DFT results

| Formula | Theory | Remark | Result |
|---|---|---|---|
| amorphous Zn60Sn23Si12Hf5 oxide | DFT-r2SCAN | a learned potential made the glass | zero-frequency dielectric constant 11.4 |
| amorphous Ni74Nb26 | DFT-r2SCAN | a learned potential made the glass | mass per unit volume 9.056 g/cm3; average coordination number Z 12.2; average distance between bonded atoms 2.586 Å; formation energy -0.121 eV/atom |
| amorphous 62.5Al2O3–16.1Li2O–21.4SiO2 (mol%) | DFT-r2SCAN | a learned potential made the glass | zero-frequency dielectric constant 7.77 |
| amorphous Si75Al19Y6 oxynitride with 65% N | r²SCAN with HSE06's shift | a learned potential made the glass | calculated Tauc gap energy ET 4.83 eV; optical constant n at 633 nm 1.896 |
| amorphous Si0.63Al0.28B0.09O0.965N0.567 | r²SCAN+rVV10 | a learned potential made the glass | mass per unit volume 2.735 g/cm3; Young's modulus (Y) 137 GPa; ⟨CN_cation⟩ 3.97; average distance between bonded atoms 1.707 Å; formation energy -2.21 eV/atom |
| amorphous La63Si37 oxide | DFT-HSE06 | a learned potential made the glass | calculated electronic band gap taking tail states into account 5.41 eV |
| amorphous Si52C48 at 2.292 g/cm³ | r²SCAN with HSE06's shift | a learned potential made the glass; this method failed a lab check: refractive index | optical constant n at 633 nm 2.907 |
| amorphous Si0.93Al0.07O0.122N1.229 | DFT-r2SCAN | a learned potential made the glass | zero-frequency dielectric constant 8.29 |
| amorphous 36.1Ta2O5–25.9TiO2–23.1GeO2–15ZrO2 (mol%) | r²SCAN+rVV10 | a learned potential made the glass | mass per unit volume 6.299 g/cm3; Young's modulus (Y) 92.2 GPa; ⟨CN_cation⟩ 5.48; average distance between bonded atoms 1.945 Å; formation energy -2.92 eV/atom |
| amorphous Ge46As19Se35 | r²SCAN+rVV10 | a learned potential made the glass | mass per unit volume 4.828 g/cm3; Young's modulus (Y) 37.2 GPa; average coordination number Z 3.12; average distance between bonded atoms 2.469 Å; formation energy -0.0361 eV/atom |
| amorphous Hf54Al46 oxynitride with 11% N | r²SCAN+rVV10 | a learned potential made the glass | mass per unit volume 7.025 g/cm3; Young's modulus (Y) 149 GPa; ⟨CN_cation⟩ 5.35; average distance between bonded atoms 1.999 Å; formation energy -3.25 eV/atom |
| amorphous 75SiO2–17.5Al2O3–7.5La2O3 (mol%) | DFT-r2SCAN | a learned potential made the glass | formation energy -3.07 eV/atom |